Calculated properties

H3PO4-aided Si-O hydrolysis step in aqueous etching of Ga silicate (cluster model Si(OH)3-OGa(OH)2(H2O)), 3 further explicit waters, etchant at 1 mol/L, associative path
functional: ωB97M-V/C-PCM//B3LYP-D4
remark: this method missed its lab check; the metal has fewer neighbors than in many solids, so may react far more easily than its film; the metal may hold too few waters; forms with a further bridge, which can be much lower, were left out
Gibbs free energy of activation ΔG‡ at 25 °C for the greatest climb from the reactants or any previously reached minimum: 76.5 kJ mol⁻¹
log10 k (Eyring, per bond, k in s⁻¹, 25 °C, 1 M etchant): -0.6

free pair of neutral germanium and xenon atoms, lowest electronic state found, the interaction energy over the bare nuclei's repulsion
functional: scalar-relativistic r2SCAN
remark: not checked against measurements
screening function at an interatomic distance of 0.3 Å: 0.123
screening function at an interatomic distance of 0.35 Å: 0.0973
screening function at an interatomic distance of 0.4 Å: 0.0780
screening function at an interatomic distance of 0.45 Å: 0.0618
screening function at an interatomic distance of 0.5 Å: 0.0496
screening function at an interatomic distance of 0.6 Å: 0.0336

CH2CHCH adsorbed on the N/Ti-terminated TiN(100) surface
functional: RPBE//rev-vdW-DF2
remark: the same calculation in rev-vdW-DF2 missed its lab check
formation energy referenced to gas-phase CH4 and H2: 4.73 eV

non-crystalline In–Ga–Zn oxide with [In]:[Ga]:[Zn] = 2:2:1, hydroxyl's H at interstitial H (charge +1)
functional: r²SCAN
remark: such values missed their lab check, which had only other elements; a learned potential made the glass; some sites include a lasting rearrangement of the glass
average absolute value of C_Q(²H) across 32 sites: 0.232 MHz
²H C_Q magnitude (min. of 32 sites): 0.125 MHz
magnitude of the ²H NQCC C_Q, highest of 32 sites: 0.298 MHz
variability (1 SD) in the magnitude of the ²H QCC (C_Q) across 32 sites: 0.042 MHz
size of the quadrupole coupling C_Q of ²H (mean over the 3 sites where its O is bonded to 2 Ga): 0.206 MHz
site-averaged ²H NMR quadrupolar coupling magnitude C_Q (3 sites whose oxygen is bonded to 1 gallium and 1 zinc neighbours): 0.259 MHz